Simulation summary

1. NbZrGe₂S₈ (Immm, No. 71): GGA-PBE D_calc 3.824 g/cm^3, average nearest-neighbor distance ⟨d_NN⟩ 2.421 Å, a-axis lattice constant 7.241 Å, lattice parameter b 8.270 Å, c lattice constant 8.497 Å, mean bond length between the Nb site and its 6 nearest neighbours 2.469 Å
2. Sr2InMnO5F (Pmmm): GGA-PBEsol (remark: not the ground state; doubtful) density of electronic states g(E) within roughly 0.2 eV on either side of the Fermi level 0.157 states/eV per atom, DOS spin polarization near E_F 95.17 %